Computed values

a-Si3N4 with 4.3 NH2/nm² and 4.3 NH/nm², dichlorodimethylsilane adsorbed, slab cell with a surface area of 1.16 nm² by transition-state theory on rev-vdW-DF2//r²SCAN+rVV10 (remark: not checked against measurements; one patch of a glass that a learned potential made; the slab has a lower form) → base-10 logarithm of the rate constant for desorption of the intact molecule in s⁻¹ at 150 °C 12.6
amorphous HfO2 surface with an OH density of 6.7 nm⁻², H2 adsorbed on a full inhibitor layer of trimethoxy(propyl)silane (bound by Si(nPr)(OMe)3 + H* → SiC5H13O2* + CH4O; 2.5 per nm²), slab cell with a surface area of 1.19 nm² by transition-state theory on optB88-vdW//r²SCAN+rVV10 (remark: r2SCAN+rVV10 missed its lab check on layers' densities and losses; one patch of a glass that a learned potential made; the reference surface relaxed to a lower form) → base-10 logarithm of the rate constant for desorption of the intact molecule in s⁻¹ at 150 °C 11.8, base-10 logarithm of the rate constant for desorption of the intact molecule in s⁻¹ at 250 °C 11.8, base-10 logarithm of the rate constant for desorption of the intact molecule in s⁻¹ at 350 °C 11.7, base-10 logarithm of the rate constant for desorption of the intact molecule in s⁻¹ at 450 °C 11.7
amorphous SiO2 surface with an OH density of 4.1 nm⁻², tetrakis(dimethylamido)zirconium adsorbed on a full inhibitor layer of bis(dimethylamino)dimethylsilane (bound by SiMe2(NMe2)2 + H* → SiC4H12N* + C2H7N; 2.1 per nm²), slab cell with a surface area of 1.45 nm² by transition-state theory on ωB97M-V//r²SCAN+rVV10 (remark: not checked against measurements; one patch of a glass that a learned potential made; the slab has a lower form; with estimated vibrations) → base-10 logarithm of the rate constant for desorption of the intact molecule in s⁻¹ at 150 °C 10.6, base-10 logarithm of the rate constant for desorption of the intact molecule in s⁻¹ at 250 °C 12.3
Cu(111) (clean surface), tetrakis(dimethylamido)hafnium adsorbed on a full inhibitor layer of ethanol (bound by EtOH → C2H5O* + ½ H2; 4.7 per nm²), less one molecule per cell,, slab cell with a surface area of 1.48 nm² by transition-state theory on r²SCAN+rVV10 (remark: not checked against measurements; the inhibitors move aside, over an unknown barrier; with estimated vibrations) → base-10 logarithm of the rate constant for desorption of the intact molecule in s⁻¹ at 150 °C 11.8